Calculated properties

Crystal & Space group & Functional & Result \\
\hline
C18H46Cl2N2O2Si2 & P-1 & r2SCAN+rVV10 & Vzz(O) 16.4 ×10²¹ V/m²; EFG asymmetry parameter η at the O site 0.42; magnitude of the O quadrupole coupling constant 10.1 MHz; highest nuclear quadrupole resonance frequency of oxygen 2.95 MHz; Vzz(Cl) 2.79 ×10²¹ V/m²; EFG asymmetry parameter η at the Cl site 0.70 \\
Ti5Ge2Sb & I4/mcm & r2SCAN & Vzz(Ge) 8.26 ×10²¹ V/m²; EFG asymmetry parameter η at the Ge site 0.37; magnitude of the Ge quadrupole coupling constant 39.2 MHz; highest nuclear quadrupole resonance frequency of germanium 6.45 MHz; Vzz(Sb) 6.37 ×10²¹ V/m²; EFG asymmetry parameter η at the Sb site 0.00 \\
NdZnPO & R-3m & r2SCAN & Vzz(Zn) 2.66 ×10²¹ V/m²; EFG asymmetry parameter η at the Zn site 0.00; magnitude of the Zn quadrupole coupling constant 7.84 MHz; highest nuclear quadrupole resonance frequency of zinc 2.35 MHz; Vzz(P) -0.46 ×10²¹ V/m²; EFG asymmetry parameter η at the P site 0.00 \\
SnTi2Zr & Cmcm & r2SCAN & Vzz(Zr) -2.95 ×10²¹ V/m²; EFG asymmetry parameter η at the Zr site 0.04; magnitude of the Zr quadrupole coupling constant 12.5 MHz; highest nuclear quadrupole resonance frequency of zirconium 3.76 MHz; Vzz(Sn) -1.01 ×10²¹ V/m²; EFG asymmetry parameter η at the Sn site 0.11 \\
Fe2ScB2C & I4/mmm & r2SCAN & Vzz(B) -1.54 ×10²¹ V/m²; EFG asymmetry parameter η at the B site 0.00; magnitude of the B quadrupole coupling constant 1.51 MHz; highest nuclear quadrupole resonance frequency of boron 0.753 MHz; Vzz(C) -2.51 ×10²¹ V/m²; EFG asymmetry parameter η at the C site 0.00 \\
La2NiPdGe2 & P-6m2 & r2SCAN & Vzz(La) -7.39 ×10²¹ V/m²; EFG asymmetry parameter η at the La site 0.00; magnitude of the La quadrupole coupling constant 36.8 MHz; highest nuclear quadrupole resonance frequency of lanthanum 7.89 MHz; Vzz(Ni) 3.22 ×10²¹ V/m²; EFG asymmetry parameter η at the Ni site 0.00 \\
Mo3Ta2Ti2 & C2/m & r2SCAN & Vzz(Ti) -0.87 ×10²¹ V/m²; EFG asymmetry parameter η at the Ti site 0.12; magnitude of the Ti quadrupole coupling constant 5.17 MHz; highest nuclear quadrupole resonance frequency of titanium 1.11 MHz; Vzz(Ta) -3.96 ×10²¹ V/m²; EFG asymmetry parameter η at the Ta site 0.44 \\
Rh2CaSrGe2 & P4mm & r2SCAN & Vzz(Sr) -3.65 ×10²¹ V/m²; EFG asymmetry parameter η at the Sr site 0.00; magnitude of the Sr quadrupole coupling constant 26.9 MHz; highest nuclear quadrupole resonance frequency of strontium 4.49 MHz; Vzz(Ca) 0.02 ×10²¹ V/m²; Vzz(Rh) 0.80 ×10²¹ V/m² \\
Au5AgBa6 & Immm & r2SCAN & Vzz(Ag) 0.49 ×10²¹ V/m²; EFG asymmetry parameter η at the Ag site 0.76 \\
RuK2O3 & P6_3/m & r2SCAN & Vzz(Ru) -9.07 ×10²¹ V/m²; EFG asymmetry parameter η at the Ru site 0.00; magnitude of the Ru quadrupole coupling constant 101 MHz; highest nuclear quadrupole resonance frequency of ruthenium 30.3 MHz; Vzz(O) 3.95 ×10²¹ V/m²; EFG asymmetry parameter η at the O site 0.24 \\
Cs5I4Cl & Immm & r2SCAN+rVV10 & Vzz(Cl) -0.92 ×10²¹ V/m²; EFG asymmetry parameter η at the Cl site 0.95; magnitude of the Cl quadrupole coupling constant 1.81 MHz; highest nuclear quadrupole resonance frequency of chlorine 1.03 MHz \\
YRhBi2 & I4/mmm & r2SCAN+rVV10 & Vzz(Y) -1.70 ×10²¹ V/m²; EFG asymmetry parameter η at the Y site 0.00; Vzz(Rh) -1.67 ×10²¹ V/m²; EFG asymmetry parameter η at the Rh site 0.00 \\
Re3Ba5O15F & P6_3cm & r2SCAN & Vzz(Re) 44.4 ×10²¹ V/m²; EFG asymmetry parameter η at the Re site 0.03; magnitude of the Re quadrupole coupling constant 2083 MHz; highest nuclear quadrupole resonance frequency of rhenium 625 MHz; Vzz(F) -0.90 ×10²¹ V/m²; EFG asymmetry parameter η at the F site 0.00 \\
FeYBa2O6 & Fm-3m & r2SCAN+U & Vzz(Fe) -0.025 ×10²¹ V/m²; EFG asymmetry parameter η at the Fe site 0.00; Vzz(O) 9.93 ×10²¹ V/m²; EFG asymmetry parameter η at the O site 0.00; magnitude of the O quadrupole coupling constant 6.15 MHz; highest nuclear quadrupole resonance frequency of oxygen 1.84 MHz \\
ZnTbB5O10 & P2_1/c & r2SCAN & Vzz(Zn) 4.78 ×10²¹ V/m²; EFG asymmetry parameter η at the Zn site 0.45; magnitude of the Zn quadrupole coupling constant 14.1 MHz; highest nuclear quadrupole resonance frequency of zinc 4.08 MHz \\
GaIn6 & C2/m & r2SCAN & Vzz(Ga) -6.12 ×10²¹ V/m²; EFG asymmetry parameter η at the Ga site 0.17; magnitude of the Ga quadrupole coupling constant 25.3 MHz; highest nuclear quadrupole resonance frequency of gallium 12.7 MHz \\
Pd5ZrSb & P4/mmm & r2SCAN & Vzz(Zr) 0.44 ×10²¹ V/m²; EFG asymmetry parameter η at the Zr site 0.00; magnitude of the Zr quadrupole coupling constant 1.89 MHz; highest nuclear quadrupole resonance frequency of zirconium 0.566 MHz; Vzz(Sb) 2.82 ×10²¹ V/m²; EFG asymmetry parameter η at the Sb site 0.00 \\
LiMg2TcN4 & Pmn21 & r2SCAN & Vzz(Li) 0.05 ×10²¹ V/m²; EFG asymmetry parameter η at the Li site 0.76; magnitude of the Li quadrupole coupling constant 0.049 MHz; highest nuclear quadrupole resonance frequency of lithium 0.027 MHz; Vzz(Mg) 0.58 ×10²¹ V/m²; EFG asymmetry parameter η at the Mg site 0.31 \\
FeAl2Se4 & I-4 & r2SCAN & Vzz(Fe) -15.5 ×10²¹ V/m²; EFG asymmetry parameter η at the Fe site 0.04; Vzz(Se) -14.4 ×10²¹ V/m²; EFG asymmetry parameter η at the Se site 0.56 \\
SiH2S & Pmmn & r2SCAN+rVV10 & Vzz(Si) -5.16 ×10²¹ V/m²; EFG asymmetry parameter η at the Si site 0.91; Vzz(H) 1.37 ×10²¹ V/m²; EFG asymmetry parameter η at the H site 0.01; magnitude of the H quadrupole coupling constant 0.095 MHz; highest nuclear quadrupole resonance frequency of hydrogen 0.071 MHz \\
Ni6WSb & Pmm2 & r2SCAN & Vzz(W) 10.2 ×10²¹ V/m²; EFG asymmetry parameter η at the W site 0.04; Vzz(Sb) 1.38 ×10²¹ V/m²; EFG asymmetry parameter η at the Sb site 0.95; magnitude of the Sb quadrupole coupling constant 18.2 MHz; highest nuclear quadrupole resonance frequency of antimony 4.85 MHz \\
La2NiBi4 & P-4m2 & r2SCAN+rVV10 & Vzz(La) -1.42 ×10²¹ V/m²; EFG asymmetry parameter η at the La site 0.17; magnitude of the La quadrupole coupling constant 7.08 MHz; highest nuclear quadrupole resonance frequency of lanthanum 1.51 MHz; Vzz(Ni) 0.73 ×10²¹ V/m²; EFG asymmetry parameter η at the Ni site 0.00 \\
RhScSb & Pnma & r2SCAN & Vzz(Sc) -0.62 ×10²¹ V/m²; EFG asymmetry parameter η at the Sc site 0.79; magnitude of the Sc quadrupole coupling constant 3.29 MHz; highest nuclear quadrupole resonance frequency of scandium 0.657 MHz; Vzz(Rh) 3.84 ×10²¹ V/m²; EFG asymmetry parameter η at the Rh site 0.14 \\
La6AsP2S3 & C2/m & r2SCAN+rVV10 & Vzz(As) 1.20 ×10²¹ V/m²; EFG asymmetry parameter η at the As site 0.05; magnitude of the As quadrupole coupling constant 8.99 MHz; highest nuclear quadrupole resonance frequency of arsenic 4.50 MHz; Vzz(P) 0.49 ×10²¹ V/m²; EFG asymmetry parameter η at the P site 0.03 \\
ThCdBa2Te5 & Cmc2_1 & r2SCAN+rVV10 & Vzz(Cd) 12.3 ×10²¹ V/m²; EFG asymmetry parameter η at the Cd site 0.47; Vzz(Th) -11.8 ×10²¹ V/m²; EFG asymmetry parameter η at the Th site 0.77; magnitude of the Th quadrupole coupling constant 889 MHz; highest nuclear quadrupole resonance frequency of thorium 244 MHz \\
LiBa3US6 & R-3c & r2SCAN+rVV10 & Vzz(Li) -0.053 ×10²¹ V/m²; EFG asymmetry parameter η at the Li site 0.00; magnitude of the Li quadrupole coupling constant 0.051 MHz; highest nuclear quadrupole resonance frequency of lithium 0.026 MHz; Vzz(Ba) 5.86 ×10²¹ V/m²; EFG asymmetry parameter η at the Ba site 0.89 \\
Al2IrSr & R-3m & r2SCAN & Vzz(Sr) -4.21 ×10²¹ V/m²; EFG asymmetry parameter η at the Sr site 0.00; magnitude of the Sr quadrupole coupling constant 31.1 MHz; highest nuclear quadrupole resonance frequency of strontium 5.18 MHz; Vzz(Al) 4.96 ×10²¹ V/m²; EFG asymmetry parameter η at the Al site 0.00 \\
BiMn2O6 & P-31m & r2SCAN+U & Vzz(Mn) -0.068 ×10²¹ V/m²; EFG asymmetry parameter η at the Mn site 0.00; magnitude of the Mn quadrupole coupling constant 0.541 MHz; highest nuclear quadrupole resonance frequency of manganese 0.162 MHz \\
CaAg2(SeO3)2 & C2/m & r2SCAN & Vzz(Ag) -5.00 ×10²¹ V/m²; EFG asymmetry parameter η at the Ag site 0.12; Vzz(Ca) -2.86 ×10²¹ V/m²; EFG asymmetry parameter η at the Ca site 0.91; magnitude of the Ca quadrupole coupling constant 2.82 MHz; highest nuclear quadrupole resonance frequency of calcium 0.551 MHz \\
CrMgCs2S4 & Fddd & r2SCAN+rVV10 & Vzz(S) 4.54 ×10²¹ V/m²; EFG asymmetry parameter η at the S site 0.38; magnitude of the S quadrupole coupling constant 7.61 MHz; highest nuclear quadrupole resonance frequency of sulfur 3.90 MHz \\
YCeNa2Te4 & P2/m & r2SCAN+rVV10 & Vzz(Y) -0.37 ×10²¹ V/m²; EFG asymmetry parameter η at the Y site 0.94 \\
MoSc & Imma & r2SCAN & Vzz(Sc) -1.43 ×10²¹ V/m²; EFG asymmetry parameter η at the Sc site 1; magnitude of the Sc quadrupole coupling constant 7.63 MHz; highest nuclear quadrupole resonance frequency of scandium 1.46 MHz; Vzz(Mo) 1.71 ×10²¹ V/m²; EFG asymmetry parameter η at the Mo site 0.57 \\